1. Re2S2SeTe (Pm): OFR2 density of states within about 0.2 eV of the Fermi level 0.326 states/eV per atom